Computed values

[PBE] MoO₉W₂ (space group Cmmm), +1.6% uniaxial strain parallel to [001] (remark: doubtful: the gap is so narrow that the bands may be inverted): mean electron effective mass = 0.23 m_e
[mBJ] CaYGaO4 (space group I4mm): mean electron effective mass = 0.80 m_e
[r²SCAN+SOC] HfO₈Zr₃ (space group P4/mmm): mean electron effective mass = 0.91 m_e
[PBEsol] O₄SiSn (space group C2), -0.75% uniaxial strain parallel to [010]: mean electron effective mass = 0.64 m_e
[r²SCAN] BaPbHfZrO6 (space group Pmmm), -1% uniaxial strain along [010] (remark: doubtful): mean electron effective mass = 0.64 m_e
[r²SCAN] Al₂AsSb (space group P3m1): mean electron effective mass = 0.17 m_e
[r²SCAN+D3(BJ)] Al₃AsGaP₃ (space group R3m), +2.4% uniaxial strain parallel to [0001]: mean electron effective mass = 0.33 m_e
[LAK] HfMgO₇Si₂ (space group C2), +3% uniaxial strain parallel to [010]: mean electron effective mass = 0.68 m_e
[LDA] Mg₄Se₃Te (space group R3m), ε_biax = -2% in the (0001) plane: mean electron effective mass = 0.17 m_e
[r²SCAN] Sc₂Se₂Te, atomically thin sheet, biaxial in-plane strain ε = +1.2%: mean electron effective mass = 0.90 m_e
[r²SCAN] O₁₀Ta₃V (space group Pm): mean electron effective mass = 2.55 m_e
[vdW-DF-cx] Ca2SnTiO6 (space group P4/mmm): mean electron effective mass = 0.63 m_e
[rev-vdW-DF2] Lu₄O₁₂Ti₃ (space group R-3), at a pressure of 4 GPa: mean electron effective mass = 1.33 m_e
[PBE+D3] Mg₂SeTe₃Zn₂ (space group Pm), ε_biax = +2% in the (001) plane: mean electron effective mass = 0.11 m_e
[PBEsol] CdTe₂Zn (space group Cm), ε_biax = -1.5% in the (001) plane: mean electron effective mass = 0.07 m_e
[PBEsol] GaNaS₂ (space group I4/mcm): mean electron effective mass = 0.43 m_e
[LDA] protoenstatite (magnesium metasilicate), under biaxial strain of +2.4% in the (001) plane, other dimensions fixed: mean electron effective mass = 0.43 m_e
[LDA] CaCdF₄ (space group P4/mmm), ε_biax = +1.6% in the (100) plane: mean electron effective mass = 0.49 m_e
[r²SCAN+D3(BJ)] trigonal Se (space group P3221), -2.25% uniaxial strain along [11-20]: mean electron effective mass = 0.21 m_e
[PBE] BIn₂LaO₆ (space group R32), cell parameters taken from LaGa₂BO₆: mean electron effective mass = 0.41 m_e
[LDA] MgN₄Si₂Zn (space group Pc), at a pressure of 20 GPa: mean electron effective mass = 0.40 m_e
[PBE+D3(BJ)] Sb2Se3 (space group Pnma), -1% biaxial strain in the (100) plane (remark: doubtful): mean electron effective mass = 0.33 m_e; vs observed: unstrained Sb2Se3 (Pnma): electron mass 2.2 m_e
[PBE] O₂SeSrTi (space group Pmm2): mean electron effective mass = 0.47 m_e
[GLLB-SC] 4H-stannic sulfide: mean electron effective mass = 0.43 m_e
[mBJ] TiSiO4 (space group Cmmm): mean electron effective mass = 1.12 m_e
[PBEsol] Ba₂O₆TiZr (space group Pmm2), +1.5% strain along the [001] axis, no transverse cell relaxation: mean electron effective mass = 0.71 m_e
[PBEsol] SSeW, atomically thin sheet (remark: doubtful): mean electron effective mass = 0.38 m_e
[WC] Sr2ZrTiO6 (space group Pmm2): mean electron effective mass = 1.79 m_e
[MS2] cubic trilithium bismuthide (space group Fm-3m): mean electron effective mass = 0.34 m_e
[LDA] cesium sodium indium chloride (space group P4/mmm), at a pressure of 8 GPa: mean electron effective mass = 0.43 m_e
[PBE] AlLu₂O₆Sc (space group P4/mmm): mean electron effective mass = 0.45 m_e
[PBE] Hg₂Mg₂SeTe₃ (space group Pmm2): mean electron effective mass = 0.06 m_e